Simulation summary

compound	case	theory	remark	¹¹⁵In NMR quadrupolar coupling parameter C_Q [MHz]	asymmetry parameter η of the electric field gradient tensor
a-InGaZnO4 obtained at a quenching rate of 3 K ps⁻¹	In atom (bonded to 6 O at 2.06 to 2.36 Å), non-defective cell, melt-quench realization 3	r2SCAN	such values missed their lab check, which had only other elements; a learned potential made the glass; the sign means little, as η is near 1	161	0.95